Calculated properties

Sc5ZrAs6 (C2/m) by r2SCAN meta-GGA → bulk modulus 98 GPa
C8H12FeN2O4S (Pmc2_1) by r2SCAN+rVV10 → bulk modulus 37 GPa
Ba2Fe2P2N (C2/m) by r2SCAN meta-GGA → bulk modulus 59 GPa
Hf3ZrRh2 (P4mm) by r2SCAN meta-GGA → bulk modulus 152 GPa